DFT results

formula  case  theory  Wiberg bond order between the central Si and the leaving O  IAO net charge q(Si) of the central atom [e]  intrinsic atomic orbital (IAO) charge of the departing oxygen [e]
the first intermediate in the aqueous cleavage of the Si-O bond of Si(OH)3-OAl(OH)3⁻ (a cluster model of a silicate of Al) by H3PO4  3 further explicit waters, etchant at 1 mol/L, associative path; at this point: adduct  ωB97M-V/SMD//B3LYP-D4  0.75  1.86  -1.08
third intermediate in the aqueous cleavage of the Si-O bond of SiF3-OSi(OH)2F (a cluster model of SiO2) by OH⁻  3 further explicit waters, etchant at 1 mol/L, associative path; at this point: adduct  ωB97M-V/SMD//B3LYP-D4  0.55  1.94  -1.04